| formula | space group | case | method | remark | result |
|---|---|---|---|---|---|
| Ir growth on Ir(211) by thermal ALD with sequential exposures to Ir(hexafluoroacetylacetonate)(CO)2 and HCOOH | - | doses: 10 Pa for 2 s then 100 Pa for 10 s, with 5 s purges, hfac: hexafluoroacetylacetonate | a mean-field microkinetic model on optB88-vdW//rev-vdW-DF2 (worse than guessing on published processes) | this model missed its lab check; every site acts as a step edge in the model; the precursor already loosens a ligand as it lands; the model has no sink for the precursor's carbon, so any that stays limits growth; no growth of Ir, with solid C favoured; that may be false, as this functional puts deposition too far uphill | net Ir GPC at 100 °C 0.00 atoms/nm² |
| a-In-Zn-O (cation ratio In:Zn = 2:1) | - | O atom (bonded to 3 In and 1 Zn; 3.03 Å from the defect) at an O vacancy holding one H (charge +1; as H on metal; the missing O was bonded to 3 In and 1 Zn; nearest metals In at 2.3 Å, In at 2.4 Å, In at 2.4 Å, Zn at 2.7 Å and In at 2.9 Å) | r²SCAN | not checked against measurements; a learned potential made the glass; the structure isn't a minimum in HSE06; includes a lasting rearrangement of the glass; without the cell's charged background, about 0.2 eV higher per unit of positive charge; with the core hole its sign may differ | ΔE_B(O 1s, initial state) with respect to the pristine-film O average 0.26 eV; initial-state O 1s core-level shift (CLS) from the same atom's binding energy in the pristine structure -0.05 eV |
| gaseous TaHCl3 | - | name: trichlorohydridotantalum | binary-encounter-Bethe (BEB) theory on G0W0 levels//ωB97X-D3(BJ) | not checked against measurements | Maxwell-averaged electron ionisation rate coefficient ⟨σv⟩ at T_e = 2 eV 4.5e-16 m³/s; Maxwell-averaged electron ionisation rate coefficient ⟨σv⟩ at T_e = 3 eV 3.4e-15 m³/s; Maxwell-averaged electron ionisation rate coefficient ⟨σv⟩ at T_e = 5 eV 2.2e-14 m³/s; Maxwell-averaged electron ionisation rate coefficient ⟨σv⟩ at T_e = 10 eV 1.1e-13 m³/s |
| pristine α-Al2O3(1-102) | - | Si atom (in C3H9Si; bonded to 3 C, and to O of the surface) of reacted SiMe3Cl (split into C3H9Si (on O) and Cl (on Al)), adsorbed at a surface density of 0.82 × 10¹⁴ per cm² | HSE06 ΔSCF on r2SCAN+rVV10 geometries | its lab check passed, but had no case like this; other products may be lower | binding energy E_b of the silicon 2p3/2 level with respect to the vacuum level of the surface without adsorbates (calibrated to one measured line) 106.44 eV |
| pentatitanium trisilicide (Ti5Si3) | P63/mcm, No. 193 | S_i defect, ground-state site, S–Ti coordination number 6, sulfur uptake from H2S with H2 evolution | PBEsol on rescaled r2SCAN geometries | not checked against measurements | solution energy without ZPE correction -3.15 eV; ΔE_sol (with r2SCAN ZPE correction) -3.22 eV |
| bare Ag(111) | - | ordered monolayer of the alcohol C10H5F17O (R-OH → RO* + ½ H2, R = 1H,1H,2H,2H-perfluorodecyl), 2.78 molecules per nm², 1 per cell | rev-vdW-DF2 | this kind of calculation missed its lab check; such changes were mostly too negative | ΔΦ -0.09 eV |
| titanium diboride (TiB2) | P6/mmm, No. 191 | F trapped at a vacancy of B, F adjacent to 3 Ti and 4 B, including the cost of creating the vacancy, HF as F source with H2 as by-product, elemental reservoir for the removed B | PBEsol on rescaled r2SCAN geometries | not checked against measurements | solution energy without ZPE correction 6.55 eV; ΔE_sol (with r2SCAN ZPE correction) 6.52 eV |
| polar orthorhombic hafnium oxide | Pca21, No. 29 | Si_Hf-Al_Hf associate, ground-state configuration in each charge state | r²SCAN | not checked against measurements | charge-state transition level (-/3-) referenced to the VBM 4.40 eV; linear pressure coefficient of ε(-1/-3) − E_VBM 25 meV/GPa; pressure coefficient of the depth of the (-1/-3) charge transition level below the conduction band edge -14 meV/GPa |